First-principles data

* Ba2Hf7O16 [R-3, no. 148], V_{O}⁰ defect (site 1 of 4), relative to the pure elements, supercell of 25 atoms: optB88-vdW (remark: doubtful: it includes the strain energy of another functional's geometry) E_f 6.82 eV
* NbMoSe4 [P-6m2, no. 187], Mo_{Nb}⁰ defect, relative to the pure elements, supercell of 24 atoms: SCAN (remark: doubtful: it includes the strain energy of another functional's geometry) E_f 0.53 eV
* HfZrGeSiO8 [I-4, no. 82], V_{Hf}⁰ defect, relative to the pure elements, supercell of 48 atoms: revPBE (remark: doubtful: it includes the strain energy of another functional's geometry) E_f 16.72 eV
* Ti4ZnSnN2 [P-6m2, no. 187], V_{N}⁰ defect, relative to the pure elements, supercell of 32 atoms: DFT-LDA E_f 5.31 eV
* GaAlAs2 [Cm, no. 8], V_{As}⁰ defect (site 6 of 6), relative to the pure elements, supercell of 36 atoms: DFT-LDA (remark: doubtful: it includes the strain energy of another functional's geometry) E_f 3.41 eV
* Zn6S2Se3Te [P3m1, no. 156], V_{Se}⁰ defect (site 1 of 3), relative to the pure elements, supercell of 36 atoms: SevenNet-l3i5 (machine-learned potential) E_f 3.69 eV
* antifluorite rubidium telluride [Fm-3m, no. 225], V_{Te}⁰ defect, Te-rich limit, 24-atom supercell: GGA-PBE (remark: doubtful: it includes the strain energy of another functional's geometry) E_f 3.66 eV
* RhAl3 [Pm-3m, no. 221], Al_{Rh}⁰ defect, Rh-rich limit, 32-atom supercell: GGA-PBE (remark: doubtful: it includes the strain energy of another functional's geometry) E_f 2.62 eV
* Li2SbNbO6 [R-3], neutral Li vacancy, 40-atom cell, from the pure elements: GGA-PBEsol E_f 5.13 eV
* ZrTiSi4 [Amm2, no. 38], V_{Si}⁰ defect (site 2 of 4), relative to the pure elements, supercell of 30 atoms: r²SCAN+SOC (remark: doubtful: it includes the strain energy of another functional's geometry) E_f 1.08 eV
* InGaNAs [P3m1, no. 156], V_{As}⁰ defect, relative to the pure elements, supercell of 36 atoms: DFT-LDA (remark: doubtful: it includes the strain energy of another functional's geometry) E_f 2.19 eV
* Ge3Si [R-3m], neutral Si-on-Ge antisite (site 1 of 3), 72-atom cell, Si-rich: RPBE (remark: doubtful: it includes the strain energy of another functional's geometry) E_f 0.00 eV